At the r2SCAN+rVV10 level, a C atom (in CO; bonded to O, and to Ge of the surface) of reacted Mo(CO)6 (split into C5MoO5 (on Ge) and CO (on Ge)) on clean Ge(100)-p(2×2) surface with asymmetric dimers (areal coverage of 0.78 per square nanometer) (remark: other products may be lower) shows a bond length C-O of 1.14 Å, a bond length C-Ge (to the surface) of 1.97 Å and a height above the adsorbate-free surface's top heavy atom of 1.1 Å.

At the PBEsol at r2SCAN's lattice level, C_O-Mg_Si in quartz (SiO2) in P3221 (charge state +1, C1 symmetry) shows a bond length C-O (the shortest at the defect, 72-site cell, one k-point) of 1.348 Å.

At the r2SCAN+rVV10 level, a C atom (in C4MoO4; bonded to O and Mo; one of 2 alike) of reacted Mo(CO)6 (split into C4MoO4 (on Rh) and 2 × CO (on Rh)) on pristine rhodium (111) substrate (areal coverage of 1.01 per square nanometer) (remark: other products may be lower) shows a bond length C-O of 1.14 Å, a bond length C-Mo of 2.00 Å and a height above the adsorbate-free surface's top heavy atom of 3.4 Å.

At the r2SCAN+rVV10 level, a C atom (bonded to O and 2 C, and to Si of the surface) of intact adsorbed hexafluoroacetylacetone (enol) on bare, unpassivated (001) surface of the C54 polymorph of TiSi2 (areal coverage of 0.64 per square nanometer) (remark: the thin slab distorts; the surface is metastable, as it has a lower form) shows a bond length C-O of 1.47 Å, a shortest bond length C-C of 1.49 Å, a longest bond length C-C of 1.52 Å, a bond length C-Si (to the surface) of 2.05 Å and a height above the adsorbate-free surface's top heavy atom of 2.1 Å.

At the r2SCAN+rVV10 level, a C atom (in CO; bonded to O, and to Co of the surface) of reacted Co(CO)3(NO) (split into C2CoNO3 (on Co and Si) and CO (on Co)) on clean Si-Co-Si trilayer-terminated CoSi2(111) (areal coverage of 0.91 per square nanometer) (remark: other products may be lower) shows a bond length C-O of 1.15 Å, a bond length C-Co (to the surface) of 1.73 Å and a height above the adsorbate-free surface's top heavy atom of 1.4 Å.

At the r2SCAN+rVV10 level, a C atom (in C8H8O2Ru; bonded to O and Ru; one of 2 alike) of the adsorbed product of the step Ru(chd)(CO)3 → Ru(chd)(CO)2* + CO (chd = 1,3-cyclohexadiene) on hydroxylated α-Al2O3(0001), with 15.3 bridging OH per nm² (coverage 0.73 per nm²) (remark: the product may have lower forms) shows a bond length C-O of 1.16 Å, a bond length C-Ru of 1.88 Å and a height above the adsorbate-free surface's top heavy atom of 2.6 Å.

According to RPBE at r2SCAN's lattice, C_O-Mg_Hf in baddeleyite-type HfO2 (defect charge 0, O site with CN = 3, C1 point symmetry) has a bond length C-O (at the defect) of 1.331 Å.

According to HSE06 at r2SCAN's lattice, C on O's site next to Ti on Ga's site in β-Ga2O3 in C2/m (charge +1, at a 3-fold site of O and a 6-fold site of Ga, Cs symmetry) has a bond length C-O (at the defect) of 1.532 Å.

At the r2SCAN+rVV10 level, a C atom (in C3H5O; bonded to O and C, and to O of the surface) of reacted EtCOOH (split into C3H5O (on Ir and O) and OH (on Ir)) on Ir(111) slab with a p(2×2) array of O adatoms in threefold fcc positions (¼ monolayer) (areal coverage of 0.98 per square nanometer) (remark: other products may be lower) shows a bond length C-O of 1.27 Å, a bond length C-C of 1.50 Å, a bond length C-O (to the surface) of 1.27 Å and a height above the adsorbate-free surface's top heavy atom of 1.4 Å.

At the r2SCAN+rVV10 level, a C atom (in C3NiO3; bonded to O and Ni) of reacted Ni(CO)4 (split into C3NiO3 (on Al and Ni) and CO (on Ni)) on clean NiAl(110) (areal coverage of 1.08 per square nanometer) (remark: other products may be lower) shows a bond length C-O of 1.14 Å, a bond length C-Ni of 1.77 Å and a height above the adsorbate-free surface's top heavy atom of 3.4 Å.

According to r2SCAN+rVV10, a C atom (in CO; bonded to O, and to 3 Ru of the surface) of reacted tricarbonyl(1,3-cyclohexadiene)ruthenium (split into C8H8O2Ru (on Ru) and CO (on Ru)) on pristine ruthenium (0001) substrate (areal coverage of 0.99 per square nanometer) (remark: other products may be lower) has a bond length C-O of 1.19 Å, a shortest bond length C-Ru (to the surface) of 2.04 Å, a longest bond length C-Ru (to the surface) of 2.22 Å and a height above the adsorbate-free surface's top heavy atom of 1.5 Å.

According to r2SCAN+rVV10, a C atom (bonded to O and 2 C) of intact adsorbed hexafluoroacetylacetone (enol) on bare, unpassivated amorphous InGaZnO4 (areal coverage of 0.86 per square nanometer) (remark: one small patch, and a learned potential made the glass; at best metastable, as a reacted form is lower; a bond of the surface opens) has a bond length C-O of 1.33 Å, a shortest bond length C-C of 1.34 Å, a longest bond length C-C of 1.51 Å and a height above the adsorbate-free surface's top heavy atom of 1.0 Å.

According to r2SCAN+rVV10, a C atom (in C5MoO5; bonded to O and Mo; one of 3 alike) of the adsorbed product of the step Mo(CO)6 → Mo(CO)5* + CO* on pristine tungsten (110) substrate (areal coverage of 0.88 per square nanometer) (remark: the product may have lower forms) has a bond length C-O of 1.14 Å, a bond length C-Mo of 2.04 Å and a height above the adsorbate-free surface's top heavy atom of 3.3 Å.

According to r2SCAN+rVV10, a C atom (bonded to O and Cr; one of 5 alike) of intact adsorbed Cr(CO)6 on clean Si(100)-p(2×2) surface with asymmetric dimers (areal coverage of 0.85 per square nanometer) has a bond length C-O of 1.15 Å, a bond length C-Cr of 1.89 Å and a height above the adsorbate-free surface's top heavy atom of 2.1 Å.

According to r2SCAN+rVV10, a C atom (bonded to O and Cr, and to 2 Ru and Al of the surface; one of 4 alike) of intact adsorbed Cr(CO)6 on clean RuAl(110) (areal coverage of 1.00 per square nanometer) (remark: at best metastable, as a reacted form is lower) has a bond length C-O of 1.23 Å, a bond length C-Cr of 2.07 Å, a shortest bond length C-Ru (to the surface) of 2.13 Å, a longest bond length C-Ru (to the surface) of 2.22 Å, a bond length C-Al (to the surface) of 2.23 Å and a height above the adsorbate-free surface's top heavy atom of 1.6 Å.

According to r2SCAN+rVV10, a C atom (bonded to O and Ru, and to 2 Mo of the surface) of intact adsorbed RuCpEt(CO)2 on Mo(110)-(2×1) with 0.5 ML of O in threefold hollow sites (areal coverage of 0.89 per square nanometer) has a bond length C-O of 1.24 Å, a bond length C-Ru of 1.91 Å, a shortest bond length C-Mo (to the surface) of 2.26 Å, a longest bond length C-Mo (to the surface) of 2.43 Å and a height above the adsorbate-free surface's top heavy atom of 0.9 Å.

At the r2SCAN+rVV10 level, a C atom (bonded to O and Mo, and to O of the surface) of intact adsorbed Mo(CO)6 on bare monoclinic ZrO2(-111) (coverage 0.75 per nm²) shows a bond length C-O of 1.27 Å, a bond length C-Mo of 2.22 Å, a bond length C-O (to the surface) of 1.32 Å and a height above the adsorbate-free surface's top heavy atom of 1.2 Å.